First-principles data

willemite-II Si3N4, neutral N-site vacancy (V_N), supercell of 56 atoms, under nitrogen-rich conditions by DFT-PBEsol -> E_f 5.50 eV